First-principles data

When In₁₈O₁₉ (Imm2) (temperature: 900, bands: hse06, carriers: electrons, doping: 19) is calculated with AMSET without the carriers' screening of phonons (r2SCAN's bands fitted to HSE06's, with spin-orbit coupling), the mobility of electrons at 900 K by AMSET is 28 cm²/(V s), the mobility of electrons at 900 K by AMSET along the second-best axis is 20 cm²/(V s), the share of polar phonons in the pure crystal's scattering of electrons at 900 K is 97 %, the rate at which polar phonons scatter electrons in the pure crystal at 900 K is 250.8 per ps, the mobility with 10¹⁹ electrons per cm³ at 900 K by AMSET is 25 cm²/(V s) and the conductivity with 10¹⁹ electrons per cm³ at 900 K by AMSET is 40 S/cm.

We ran HSE on CdPSb (P4₁) and found that its calculated least direct gap is 1.20 eV.

When Cl₃Hf₂K₆ScTe₆ (P-31m) is calculated with r2SCAN+rVV10, the shear modulus is 20 GPa and the Young's modulus is 49 GPa.

When ErNiSi₂Zn (I-4m2) is calculated with r²SCAN, the phonon-limited resistivity at 300 K is 11.6 μΩ cm.

We ran SCAN on AlNbO₆Sn (P4₂nm) and found that its volume is 10.8 Å³/atom.

We ran r2SCAN+U on O₄Tl₂V (P2₁/m) and found that its calculated band gap is 2.38 eV.

When Ho₃O₇Os (C222₁) is calculated with r²SCAN (remark: 4f moments left out), the net moment is 0.00 μB/atom.

When ordered Sn₀.₇₅Ge₀.₂₅ (Pmc2₁) is calculated with r²SCAN, the density is 5.56 g/cm³, the energy above competing phases is 45 meV/atom and the states at Fermi level is 0.03 per eV per atom.